{"compound": "CHCHC on Ni/Si-terminated NiSi(111)", "method": "rev-vdW-DF2", "net Bader charge on the adsorbate [e]": -2.18, "work function change on adsorption (one adsorbate per 1.16 nm²) [eV]": -0.23, "highest harmonic wavenumber of the adsorbate [cm-1]": 3072}
{"compound": "Co(cyclo[CCHCHCHCH]) adsorbed on Co/Si-terminated CoSi2(110)", "method": "rev-vdW-DF2", "shortest bond from adsorbate Co to surface Si [Å]": 2.35, "shortest bond from adsorbate Co to surface Co [Å]": 2.58, "shortest bond from adsorbate C to surface Si [Å]": 1.87, "longest Co-C bond length within the adsorbate [Å]": 2.24, "longest C-C bond length within the adsorbate [Å]": 1.50}
{"compound": "clean Si(001)-2×1", "system": "reaction PH2C(CH3)3(g) → PHC(CH3)3* + H* (dissociative adsorption) at neighbouring atoms of two dimers in one row (bare Si and bare Si), 2.36 nm² cell", "method": "r2SCAN+rVV10", "remark": "not checked against measurements; the path was followed in a higher electronic state", "reaction energy (from the separated reactants to the product) [eV]": -2.35}
{"compound": "aq. Cl2 oxidation of Ga(OH)2(H2O)-PH2 (Ga-P bond, GaP cluster model)", "system": "3 extra explicit H2O, [etchant] = 1 M, multistep oxidation pathway", "method": "ωB97M-V/C-PCM//B3LYP-D4", "remark": "this method missed its lab check; in ωB97M-V/SMD it lies below a neighboring minimum, so is no barrier from that side; the vibrations don't confirm a saddle; includes the metal's uptake of water; the metal may hold too few waters", "Gibbs energy of the third transition state relative to the separated reactants (Ga-Cl forms and P-Cl breaks, 25 °C) [kJ/mol]": -226.6}